Simulation summary

Task: estimate the r2SCAN result for a Ge DB backed by three Ge atoms near the Ge(001)/GeO2 interface, interface model 2 (at a depth of 0.0 Å in the Ge from interface 2) (remark: one site in one model; one charge is only metastable; the same calculation in HSE06 failed its lab check on Si and SiC).
Answer: thermodynamic charge-state transition energy (+1/0) from the top of the germanium valence band -0.53 eV and thermodynamic charge-state transition energy (0/-1) from the top of the germanium valence band -0.16 eV